Co2Si in Pnma | r²SCAN | cohesive energy: 5.02 eV atom⁻¹
TiAu$_{2}$ in I4/mmm, #139 | r²SCAN+rVV10 | cohesive energy: 4.67 eV atom⁻¹